When an isolated slab with 6 metal-atom layers built from bulk P21/c Hf₀.₅Zr₀.₅O₂ in the (001) orientation (Hf and Zr on alternating planes, each surface covered with 2 HCl per 27 Å² cell) is calculated with r2SCAN+rVV10 (remark: not checked against measurements; sensitive to the arrangement of H), the cation Bader charge averaged over cation layer 1 (layer 1 at the face with the higher vacuum level) is 2.63 e, the cation Bader charge averaged over cation layer 2 (layer 1 at the face with the higher vacuum level) is 2.66 e, the cation Bader charge averaged over cation layer 3 (layer 1 at the face with the higher vacuum level) is 2.66 e, the cation Bader charge averaged over cation layer 4 (layer 1 at the face with the higher vacuum level) is 2.66 e, the cation Bader charge averaged over cation layer 5 (layer 1 at the face with the higher vacuum level) is 2.66 e and the cation Bader charge averaged over cation layer 6 (layer 1 at the face with the higher vacuum level) is 2.64 e.
When an isolated slab with 12 metal-atom layers built from bulk P21/c HfO₂ in the (001) orientation (unpassivated) is calculated with r2SCAN+rVV10 (remark: not checked against measurements), the layer-averaged cation Bader charge (cation layer 1 from the surface, mean of top and bottom) is 2.59 e, the layer-averaged cation Bader charge (cation layer 2 from the surface, mean of top and bottom) is 2.65 e, the layer-averaged cation Bader charge (cation layer 3 from the surface, mean of top and bottom) is 2.65 e, the layer-averaged cation Bader charge (cation layer 4 from the surface, mean of top and bottom) is 2.65 e, the layer-averaged cation Bader charge (cation layer 5 from the surface, mean of top and bottom) is 2.65 e and the layer-averaged cation Bader charge (cation layer 6 from the surface, mean of top and bottom) is 2.65 e.
We ran r2SCAN+rVV10 on a free-standing (111) film of 5 cation layers cut from cubic P-43m ZrO2 (with 2 H2O taken up on each face per 45 Å² cell) (remark: not checked against measurements; the film left that phase as it relaxed, and what it became depends on the search; sensitive to the arrangement of H) and found that its cation Bader charge averaged over cation layer 1 (layer 1 at the face with the higher vacuum level) is 2.67 e, its cation Bader charge averaged over cation layer 2 (layer 1 at the face with the higher vacuum level) is 2.68 e, its cation Bader charge averaged over cation layer 3 (layer 1 at the face with the higher vacuum level) is 2.69 e, its cation Bader charge averaged over cation layer 4 (layer 1 at the face with the higher vacuum level) is 2.69 e and its cation Bader charge averaged over cation layer 5 (layer 1 at the face with the higher vacuum level) is 2.67 e.